First-principles data

Calculations on BeCd2ZnSe4 [Pm] (-0.75% biaxial strain in the (100) plane) with mBJ yield a directionally averaged hole effective mass (harmonic mean) of 0.524 m_0.